According to PBEsol, moncheite (PtTe2) (+1% biaxial strain in the (0001) plane) has a D(E) averaged from about 0.2 eV below to about 0.2 eV above EF of 0.434 states/eV per atom, a strain energy per atom of 2.364 meV atom⁻¹ and a mean in-plane normal stress in the tension-positive convention of 1.650 GPa.